| formula | symmetry | method | remark | surface energy per unit area [J/m²] |
|---|---|---|---|---|
| tetragonal Ir4Fe3(107) surface | I4/mmm, no. 139 | r²SCAN | - | 2.2 |
| orthorhombic Ru2Ba2O7(001) surface | Ima2, no. 46 | r²SCAN | - | 0.7 |
| hexagonal AlFe3Sc2(20-21) surface | P6_3/mmc, no. 194 | r²SCAN | - | 2.0 |
| rock-salt PbPo(210) surface | - | r2SCAN+rVV10 | - | 0.4 |
| spinel In2CdO4(100) surface | - | r2SCAN+rVV10 | may be polar | 1.7 |
| tetragonal CdCu4Pd15(113) surface | P4/mmm, no. 123 | r²SCAN | - | 1.6 |
| trigonal Nb2NiSr3O9(01-12) surface | P-3m1, no. 164 | r²SCAN | - | 1.1 |
| orthorhombic CdDyCsSe3(130) surface | Cmcm, no. 63 | r2SCAN+rVV10 | - | 0.4 |